{"compound": "LaPd2As2", "space_group": "Fmmm", "method": "PET-OMat-S (machine-learned potential)", "max. Γ phonon freq. (computed cell) [cm^-1]": 226.7}
{"compound": "Na₆H₄IBr", "space_group": "No. 12", "method": "GGA-PBEsol", "atomic volume [A^3/atom]": 20}